Computed values

Sr3LaZrNb3O12 in C2/c, double counting: following, bands: pbesol, kelvin: 600
functional: PBEsol+DMFT at 600 K, paramagnetic
gap in the paramagnetic DMFT spectral function: 0.0 eV
mass renormalisation factor within DMFT: 1.53
DMFT electronic specific heat coefficient per formula unit: 32.3 mJ/(mol K²)
maximum single-axis long-lived local moment of the paramagnetic phase from DMFT: 0.68 Bohr magnetons
max. local √⟨m_z²⟩ (DMFT): 1.68 Bohr magnetons

MgCO3·5H2O in P-1
functional: r2SCAN+rVV10
incompressibility: 26 GPa

Zr2NbGe2 in P4/mbm
functional: DFT (r2SCAN)
heat of formation: -0.83 eV per atom

Ba3Fe4Zn2As4P2 in I4mm
functional: DFT (r2SCAN)
volume per atom: 21.2 Å3/atom

Sb5B24O2N22Br6F in P1
functional: r2SCAN+rVV10
volume per atom: 14.4 Å3/atom

TiCN2 in R-3m
functional: DFT (r2SCAN)
density: 3.49 g/cm3
E_hull (compound itself excluded from the hull): 461 meV per atom
crystal binding energy relative to isolated atoms: 6.01 eV per atom
total DOS at the Fermi energy: 0.18 per eV per atom

InOsO4 in P-421m
functional: hybrid DFT (HSE06)
calculated band gap Eg: 1.51 eV

zinc molybdenum oxide Zn3MoO6 in Pna2_1
functional: r2SCAN+rVV10
volume per atom: 10.9 Å3/atom